First-principles data

O-Mo(NtBu)2(NMe2)* on amorphous SiO2 (4.1 OH nm⁻²) formed from (tBuN)2(NMe2)2Mo and O-H* by HNMe2 elimination, reaction Mo(NtBu)2(NMe2)* + H2 → MoH(NtBu)2* + HNMe2, 1.45 nm² surface unit cell, gas-phase pressure of 10 Pa | transition-state theory on HSE06-D3(BJ)//r2SCAN+rVV10 (remark: not checked against measurements; one patch of a glass that a learned potential made; the slab has a lower form) | log10 of the site-normalised net rate (s⁻¹) at 150 °C, parallel reactions not considered -11.7 | log10 of the site-normalised net rate (s⁻¹) at 250 °C, parallel reactions not considered -8.9 | log10 of the site-normalised net rate (s⁻¹) at 350 °C, parallel reactions not considered -7.0 | log10 of the site-normalised net rate (s⁻¹) at 450 °C, parallel reactions not considered -5.7